{"formula": "LuSF", "sg": "No. 129", "xc": "PBEsol", "shear modulus (Hill average) [GPa]": 65.46, "Young's modulus (Hill average) [GPa]": 166.4, "elastic constant C11 [GPa]": 199.3, "elastic constant C12 [GPa]": 83.71, "elastic constant C13 [GPa]": 80.26}